When a Pt substitutional on Au (Pt_Au) (14-fold site) in tetragonal Au3Ca4Sb [No. 139] (1 of 12 replaced) is calculated with HSE06, the substitution energy is -0.05 eV.